## decomposition of surface-bound CHC(O)CHCC to surface-bound CCCHC(C)O and hydrogen adatom on Rh(100)
harmonic transition-state theory on r2SCAN+rVV10//rev-vdW-DF2 results
remark: the same calculation in rev-vdW-DF2 missed its lab check on barriers
log10 k_fwd (s⁻¹) at 200 °C: 7.6
log10 k_fwd (s⁻¹) at 300 °C: 8.8
log10 k_fwd (s⁻¹) at 400 °C: 9.6
log10 of the reverse rate constant in s⁻¹ at 300 °C, per site at unit coverages: 6.4

## reaction Ru(C2H5)Cp(CO)2* → Ru(C2H5)(CO)2* + (Cp)* on Ru(0001) precovered with 5.0 O per nm², supercell area of 1.59 nm²
harmonic transition-state theory on optB88-vdW//rev-vdW-DF2 results
remark: the same calculation in rev-vdW-DF2 missed its lab check on clean surfaces' barriers; the barrier may be too high, as the path starts above the reactants' lowest state; DFT didn't follow the whole path; may be too fast, as any rise to the separated fragments isn't counted
log10 k_fwd (s⁻¹) at 200 °C: 1.0
log10 k_fwd (s⁻¹) at 300 °C: 3.0
log10 k_fwd (s⁻¹) at 400 °C: 4.4
log10 of the reactive sticking coefficient at 300 °C, neglecting site blocking by the layer: 0.0

## the reaction Ir(CH2CHCH2)3* → Ir(CH2CHCH2)2(CH2CHCH)* + H* on Ir(111)
harmonic transition-state theory on r2SCAN+rVV10//rev-vdW-DF2 results
remark: the same calculation in rev-vdW-DF2 missed its lab check on barriers
log10 k_fwd (s⁻¹) at 200 °C: 11.3
log10 k_fwd (s⁻¹) at 300 °C: 11.5
log10 k_fwd (s⁻¹) at 400 °C: 11.6
log10 of the reverse rate constant in s⁻¹ at 300 °C, per site at unit coverages: -15.0

## Mo(PF3)6* → Mo(PF3)5* + PF3* on Mo(110) precovered with 3.4 I atoms/nm², supercell area of 1.75 nm²
harmonic transition-state theory on r2SCAN+rVV10//rev-vdW-DF2 results
remark: the same calculation in rev-vdW-DF2 missed its lab check on clean surfaces' barriers; a ligand is bound by another atom than usual; the barrier may be too high, as the path starts above the reactants' lowest state; only an estimate, as no saddle converged
log10 k_fwd (s⁻¹) at 200 °C: -8.9
log10 k_fwd (s⁻¹) at 300 °C: -4.9
log10 k_fwd (s⁻¹) at 400 °C: -2.0